Crystal & Space group & Theory & Heat of formation [eV/atom] \\
\hline
Ir2Ga5 & C2/c & r²SCAN & -0.43 \\
Tl3Ce2PrS6 & C2/m & r2SCAN+rVV10 & -1.67 \\
K2TlWBr8 & P-1, #2 & r2SCAN+U+rVV10 & -1.05 \\
BaSrPtO4 & I4mm, #107 & r²SCAN & -2.04 \\